Calculated properties

| Formula | Symmetry | Theory | Result |
|---|---|---|---|
| La-Y-Ag-Pb compound LaYAg2Pb2 | No. 156 | DFT (r2SCAN) | energy of formation -0.57 eV/atom |
| Cs2US4 (cesium uranium sulfide) | No. 139 | r2SCAN+rVV10 | mean electron mass 2.30 m_e |
| Ba3Pd4Ag2 | C2/m | DFT (r2SCAN) | reflectance (450 nm) 42 %; reflectance (550 nm) 41 %; reflectance (633 nm) 42 %; reflectance (650 nm) 43 % |
| Y2Ti4Zn3N3 (yttrium titanium zinc nitride) | No. 15 | DFT (r2SCAN) | nearest neighbours (Ti–N) 2.06 Å; nearest neighbours (Y–N) 2.41 Å; nearest neighbours (Zn–Zn) 2.70 Å |
| C11H16O2S5 | P21 | hybrid DFT (HSE06) | computed band gap 3.21 eV |
| Li-Pd compound LiPd7 | No. 225 | DFT (r2SCAN) | unscreened plasma energy of free electrons 5.74 eV; lowest plasmon 7.83 eV; plasmonic quality −ε1/ε2 at 633 nm 1.1; sunlight absorbed by an opaque piece 25 %; daylight through a 10 nm film 27 %; mean interband ε2 from 800 to 2500 nm 48 |
| CoTe2I | No. 12 | r2SCAN+rVV10 | volume 26.5 Å³/atom |
| Ba2CePaO6 (barium cerium protactinium oxide) | No. 225 | DFT (r2SCAN) | density 6.79 g/cm³ |
| Ba3Fe2RuO9 | P63mc | hybrid DFT (HSE06) | sizes of the largest moments within atomic spheres (Fe) 3.90 μB; sizes of the largest moments within atomic spheres (Ru) 1.24 μB; sizes of the largest moments within atomic spheres (O) 0.17 μB |
| Au2Al2Se3S | No. 5 | r2SCAN + SOC | valence spin splitting 170 meV; conduction spin splitting 51 meV |
| BaRh2Ge2 (barium rhodium germanide) | No. 139 | DFT (r2SCAN) | field gradient Vzz (Ge) 3.51 ×10²¹ V/m²; field gradient's asymmetry (Ge) 0.00; quadrupole coupling size (Ge) 16.6 MHz; highest NQR line (Ge) 2.77 MHz |
| Sc-Zr-Pd compound ScZrPd14 | No. 123 | DFT (r2SCAN) | colour CIELAB (L*) 81; colour CIELAB (a*) -4; colour CIELAB (b*) -1; colour CIELAB (C*) 4 |
| BaPd3Ge (barium palladium germanide) | No. 74 | DFT (r2SCAN) | field gradient Vzz (Ba) 4.01 ×10²¹ V/m²; field gradient's asymmetry (Ba) 0.97; quadrupole coupling size (Ba) 22.9 MHz; highest NQR line (Ba) 13.1 MHz; field gradient Vzz (Ge) -10.9 ×10²¹ V/m²; field gradient's asymmetry (Ge) 0.07 |
| Ba3SrFe2O9 (barium strontium iron oxide) | No. 164 | r2SCAN+U | bulk modulus 98 GPa |
| Hf-Cr-Ga compound HfCr2Ga4 | No. 139 | DFT (r2SCAN) | electrons per atom (filled shells, Hf 5d) 3.2; band centre from the Fermi level (filled shells, Hf 5d) -2.39 eV; electrons per atom (filled shells, Cr 3d) 5.0; band centre from the Fermi level (filled shells, Cr 3d) -2.65 eV; electrons per atom (filled shells, Ga 4s) 1.0; band centre from the Fermi level (filled shells, Ga 4s) -7.61 eV |
| Fr2RbMoF6 | Fm-3m | r2SCAN+U | site moments (Mo) 1.75 μB; site moments (F) 0.03 μB |